Simulation summary

| compound | case | functional | remark | maximum restoring force on NH3 [eV/Å] | vertical displacement of NH3 at maximum force [Å] | polar angle of the NH3 flight direction upon escape from the surface [degrees] | parallel kinetic energy E_∥ of NH3 on clearing the surface [eV] | internal (rotational + vibrational) kinetic energy of the ejected NH3 as it comes clear [eV] | kinetic energy E_k of the slab as the NH3 comes free of the surface [eV] |
|---|---|---|---|---|---|---|---|---|---|
| a-Si3N4 with NH2 and NH (reconstructed) + 5.2 HF nm⁻² | recoil ejection of NH3 from the surface, one trajectory at 0 K in a 1.16 nm² cell, NH3 (no covalent bonds to the surface, N 2.21 Å under the highest atom) recoiling as a whole along the outward normal with 0.5899 eV | r²SCAN molecular dynamics | may be off, as the trajectory didn't conserve energy well; a learned potential made the glass | 0.23 | 0.85 | 24 | 0.04 | 0.04 | 0.02 |